Calculated properties

| Crystal | Case | Method | Remark | Result |
|---|---|---|---|---|
| *CH₃CH(CH₂)CH₃ → *CH₃C(CH₂)CH₃ + *H on RuAl(100) (Al-terminated) | - | r2SCAN+rVV10//rev-vdW-DF2 | not checked against measurements | surface reaction energy ΔE, each adsorbate in its own cell 0.73 eV |
| CHC(a) → C2(a) + H(a) on the Ir(211) facet | - | rev-vdW-DF2 | not checked against measurements | surface reaction energy ΔE, each adsorbate in its own cell 0.20 eV |
| amorphous HfO2 with 6.7 OH per nm² | reaction Hf(NMe2)4 → HfC8H24N4(H)* (in which the surface's O-H bond parts, with what it took from the surface in brackets; Hf(NMe2)4 = tetrakis(dimethylamido)hafnium), 1.19 nm² cell | optB88-vdW//r2SCAN+rVV10 | not checked against measurements; one patch of a glass that a learned potential made | reaction energy to the adsorbed products, relative to the separated reactants -2.90 eV |
| F-terminated Si₀.₅Ge₀.₅(100)-(2×1) surface with one F per dimer atom | etch step (*Ge)2(*SiF)GeF + H(g) → (*Ge)2GeHF + *SiF• (H• breaking the Ge-Si dimer bond, from the Ge side), 1.22 nm^2 surface supercell | RPBE//r2SCAN+rVV10 | not checked against measurements; one random arrangement of the alloy | reaction energy ΔEr from the isolated reactants to the product -1.10 eV; ΔE_rxn (separated reactants → product, most favourable site found) -1.11 eV |
| reaction TiCl₂* + H* → TiCl* + HCl* on Si-terminated C54-TiSi₂(111) | - | RPBE//rev-vdW-DF2 | this method puts whole depositions too far uphill | surface reaction energy ΔE, each adsorbate in its own cell 0.85 eV |
| the reaction cyclo[CH(SiH2)CHCHCHCH]* → cyclo[CH(SiH)CHCHCHCH]* + H* on Si-terminated TiSi(210) (axes b < c < a) | - | r2SCAN+rVV10//rev-vdW-DF2 | not checked against measurements | surface reaction energy ΔE, each adsorbate in its own cell 0.12 eV |
| Cu₂O(100) with a bridging OH density of 5.6 nm⁻², as a model of the native oxide on Cu | reaction O-H* + MoF6 → O-MoF5* + HF, simulation cell cross-section 1.43 nm² | HSE06-D3(BJ)//r2SCAN+rVV10 | not checked against measurements; a structure isn't fully relaxed; its electronic state is in doubt | net reaction energy with reactants and products at infinite separation -1.37 eV; product desorption energy 0.58 eV |
| the reaction CH3CH2CH2CH* → CH3CH2CH2C* + H* on Rh(111) | - | RPBE//rev-vdW-DF2 | not checked against measurements | surface reaction energy ΔE, each adsorbate in its own cell -0.68 eV |
| *C₂H₅ + *O → *C₂H₄ + *OH on Ru(10-15) | - | RPBE//rev-vdW-DF2 | not checked against measurements | surface reaction energy ΔE, each adsorbate in its own cell -0.15 eV |
| clean (100)-oriented TiN surface | reaction [C6H5S]* + Ru(tmm)(CO)3 → [C6H5S]Ru(tmm)(CO)2* + CO (Ru(tmm)(CO)3 = tricarbonyl(trimethylenemethane)ruthenium) at a full inhibitor layer of benzenethiol (bound by PhSH → C6H5S* + ½ H2; 2.8 per nm²), simulation cell cross-section 1.78 nm² | rev-vdW-DF2//r2SCAN+rVV10 | not checked against measurements; the separated products may be too high | net reaction energy with reactants and products at infinite separation 0.91 eV |
| a-SiO₂ with an OH site density of 4.1 sites/nm² | reaction O-H* + MoOCl4 → O-MoOCl3* + HCl at a full inhibitor layer of ethanol (bound by EtOH + OH* → C2H5O* + H2O; 3.4 per nm²), less one molecule per cell,, simulation cell cross-section 1.45 nm² | ωB97M-V//r2SCAN+rVV10 | not checked against measurements; one patch of a glass that a learned potential made; the slab has a lower form | reaction energy to the adsorbed products, relative to the separated reactants -0.41 eV |
| C₂H₅(a) → C₂H₄(a) + H(a) on the Mo(111) facet | - | rev-vdW-DF2 | not checked against measurements | surface reaction energy ΔE, each adsorbate in its own cell -0.38 eV |